Computed values

[GGA-PBE] V2Ni7Si (space group C2/m, no. 12): excess of the states just below the Fermi level over those just above = -11 %, density of states on the side that has fewer = 0.62 per eV per atom